According to DD-r²SCAN, the Cd–Fe complex (Cd$_\text{Ga}$–Fe$_\text{Ga}$) in wurtzite gallium nitride [#186] (in its lowest form at each charge) (remark: not checked against measurements) has a relaxation volume (charge -1, Fermi level at the valence band top) of 9.7 Å³, a relaxation volume (charge -1, Fermi level at the conduction band bottom) of 3.6 Å³, a slope of the formation energy with tensile biaxial strain in the (001) plane (charge -1, Fermi level at the valence band top) of -178 meV/%, a slope of the formation energy with tensile strain under uniaxial stress along [100] (charge -1, Fermi level at the valence band top, minimum over orientations) of -61 meV/% and a slope of the formation energy with tensile strain under uniaxial stress along [100] (charge -1, Fermi level at the valence band top, maximum over orientations) of -59 meV/%.
At the DFT-HSE06 level, the Cl–vacancy complex (Cl$_\text{C}$–v$_\text{Si}$) in 4H-silicon carbide (in its lowest form at each charge) (remark: not checked against measurements) shows a relaxation volume (charge 0) of 7.7 Å³, a slope of the formation energy with tensile biaxial strain in the (001) plane (charge 0) of -167 meV/%, a slope of the formation energy with tensile strain under uniaxial stress along [100] (charge 0, minimum over orientations) of -84 meV/% and a slope of the formation energy with tensile strain under uniaxial stress along [100] (charge 0, maximum over orientations) of -52 meV/%.
According to DD-r²SCAN, the Li–Li complex (Li$_\text{Mg}$–Li$_\text{Mg}$) in rock-salt magnesium oxide (in its lowest form at each charge) (remark: the pair may not be bound; not checked against measurements) has a relaxation volume (charge -2, Fermi level at the valence band top) of 2.3 Å³, a relaxation volume (charge -2, Fermi level at the conduction band bottom) of -18.5 Å³, a slope of the formation energy with tensile biaxial strain in the (001) plane (charge -2, Fermi level at the valence band top, minimum over orientations) of -39 meV/%, a slope of the formation energy with tensile biaxial strain in the (001) plane (charge -2, Fermi level at the valence band top, maximum over orientations) of -34 meV/%, a slope of the formation energy with tensile strain under uniaxial stress along [110] (charge -2, Fermi level at the valence band top, minimum over orientations) of -19 meV/% and a slope of the formation energy with tensile strain under uniaxial stress along [110] (charge -2, Fermi level at the valence band top, maximum over orientations) of -16 meV/%.
According to DFT-PBEsol, interstitial Ag in CaF2 [Fm-3m] (in the lowest form on its migration path) (remark: depends on the cell's size; not checked against measurements) has a relaxation volume (charge +1, Fermi level at the valence band top) of 16.9 Å³ and a relaxation volume (charge +1, Fermi level at the conduction band bottom) of 27.8 Å³.
According to DD-r²SCAN, Cr on Al's site in zinc-blende AlAs [F-43m] (in its lowest form at each charge) (remark: not checked against measurements) has a relaxation volume (charge 0) of 1.4 Å³, a slope of the formation energy with tensile biaxial strain in the (001) plane (charge 0, minimum over orientations) of -42 meV/%, a slope of the formation energy with tensile biaxial strain in the (001) plane (charge 0, maximum over orientations) of 10 meV/%, a slope of the formation energy with tensile strain under uniaxial stress along [110] (charge 0, minimum over orientations) of -53 meV/% and a slope of the formation energy with tensile strain under uniaxial stress along [110] (charge 0, maximum over orientations) of 12 meV/%.
At the HSEsol level, the Al–Ti complex (Al$_\text{Si}$–Ti$_\text{Hf}$) in hafnon (hafnium silicate) (in its lowest form at each charge) (remark: not checked against measurements) shows a relaxation volume (charge 0) of -1.7 Å³.
At the DD-r²SCAN level, the Se–Si complex (Se$_\text{As}$–Si$_\text{As}$) in zinc-blende gallium arsenide [#216] (in its lowest form at each charge) shows a relaxation volume (charge 0) of 2.3 Å³, a slope of the formation energy with tensile biaxial strain in the (001) plane (charge 0, minimum over orientations) of -14 meV/%, a slope of the formation energy with tensile biaxial strain in the (001) plane (charge 0, maximum over orientations) of -9 meV/%, a slope of the formation energy with tensile strain under uniaxial stress along [110] (charge 0, minimum over orientations) of -7 meV/% and a slope of the formation energy with tensile strain under uniaxial stress along [110] (charge 0, maximum over orientations) of -5 meV/%.
According to DD-r²SCAN, the C–C complex (C$_\text{O}$–C$_\text{O}$) in α-alumina [#167] (in its lowest form at each charge) (remark: not checked against measurements) has a relaxation volume (charge +1, Fermi level at the valence band top) of 10.0 Å³ and a relaxation volume (charge +1, Fermi level at the conduction band bottom) of 18.0 Å³.
According to DFT-r2SCAN, F on O's site next to Sr on La's site in rhombohedral LaAlO3 [R-3c] (in its lowest form at each charge) (remark: rough, as the host's stress is far from linear; depends on the cell's size; not checked against measurements) has a relaxation volume (charge 0) of 0.4 Å³, a slope of the formation energy with tensile biaxial strain in the (001) plane (charge 0) of 132 meV/%, a slope of the formation energy with tensile strain under uniaxial stress along [100] (charge 0, minimum over orientations) of 28 meV/% and a slope of the formation energy with tensile strain under uniaxial stress along [100] (charge 0, maximum over orientations) of 33 meV/%.
According to DFT-r2SCAN, As on Ge's site next to S on Ge's site in diamond-cubic Ge [Fd-3m] (in its lowest form at each charge) has a relaxation volume (charge +1, Fermi level at the valence band top) of 5.2 Å³, a relaxation volume (charge +1, Fermi level at the conduction band bottom) of 12.7 Å³, a slope of the formation energy with tensile biaxial strain in the (001) plane (charge +1, Fermi level at the valence band top) of -31 meV/%, a slope of the formation energy with tensile strain under uniaxial stress along [110] (charge +1, Fermi level at the valence band top, minimum over orientations) of -63 meV/% and a slope of the formation energy with tensile strain under uniaxial stress along [110] (charge +1, Fermi level at the valence band top, maximum over orientations) of 33 meV/%.
According to DFT-HSE06, a Hg-for-In substitution (Hg$_\text{In}$) in zinc-blende indium phosphide (in its lowest form at each charge) has a relaxation volume (charge -1, Fermi level at the valence band top) of -0.7 Å³, a relaxation volume (charge -1, Fermi level at the conduction band bottom) of -14.9 Å³, a slope of the formation energy with tensile biaxial strain in the (001) plane (charge -1, Fermi level at the valence band top) of 3 meV/% and a slope of the formation energy with tensile strain under uniaxial stress along [110] (charge -1, Fermi level at the valence band top) of 1 meV/%.
At the DD-r²SCAN level, the Al–Be complex (Al$_\text{C}$–Be$_\text{C}$) in cubic diamond (carbon) (in its lowest form at each charge) shows a relaxation volume (charge +1, Fermi level at the valence band top) of 9.3 Å³, a relaxation volume (charge +1, Fermi level at the conduction band bottom) of 10.2 Å³, a slope of the formation energy with tensile biaxial strain in the (001) plane (charge +1, Fermi level at the valence band top) of -487 meV/%, a slope of the formation energy with tensile strain under uniaxial stress along [110] (charge +1, Fermi level at the valence band top, minimum over orientations) of -320 meV/% and a slope of the formation energy with tensile strain under uniaxial stress along [110] (charge +1, Fermi level at the valence band top, maximum over orientations) of -161 meV/%.